When AlBP2 (#187) is calculated with LDA, the enthalpy of formation is 0.06 eV per atom. We ran rev-vdW-DF2 on GeSn3O4 (P4/mmm) and found that its crystal density is 6.458 g/cm^3, its average nearest-neighbour interatomic distance is 2.384 Å, its a is 3.536 Å, its c lattice constant is 10.13 Å and its average distance from the Ge site to its 2 nearest neighbors is 2.288 Å. When TiTaC2 (P4/mmm) (+1% uniaxial strain along [100]) is calculated with PBEsol, the mean atomic volume is 10.5 Å³ per atom. When TiHfCN (P4/mmm) is calculated with optB88-vdW, the density of states N(E) averaged over approximately E_F ± 0.2 eV is 0.313 states/eV per atom, the mean magnitude of the group velocity on the Fermi surface is 6.384 10⁵ m/s, the Hill shear modulus is 197.2 GPa, the E_VRH is 472.2 GPa, the elastic stiffness c11 is 491.1 GPa and the elastic stiffness c12 is 143.1 GPa. We ran GFN1-xTB (tight binding) on bronze-phase TiO2 (ε_biax = +2.4% in the (001) plane, all other strains zero) (remark: doubtful) and found that its CBM effective mass is 2.80 m_0. Experiment gives unstrained TiO2 (anatase, I41/amd) an electron mass of 1 m_e (approximate). We ran LDA on WSeO6 (P6/mmm) and found that its mean atomic volume is 13.6 Å³ per atom. We ran PBE on NbCrAl (Amm2) and found that its mean atomic volume is 14.9 Å³ per atom. We ran MACE-MPA-0 (machine-learned potential) on HfZr2TiO8 (#121) (biaxial ε_∥ = -3%, (110) plane) and found that its mean atomic volume is 11.1 Å³ per atom.